First-principles data

Na2Ni(C3H2O3N3)4·6H2O (P-1) by r²SCAN+rVV10 -> elongation of the equilibrium shape 1.41, flatness of the equilibrium shape 1.92, share of the equilibrium shape on its main form of face 32 %, mean surface energy of the equilibrium shape 0.35 J/m², formation energy of a 5 nm particle -0.842 eV per atom, sphericity of the equilibrium shape 0.79
Sc2Ti2O7 (Fd-3m) by DFT-HSE06 -> calculated band gap 3.97 eV
LiWMoO3(PO4)2 (Cm) by r²SCAN+U -> net moment 0.00 μB/atom
Bi8In3Nb4MoO28 (P1) by DFT-r2SCAN -> shear modulus 52 GPa, Young's modulus 131 GPa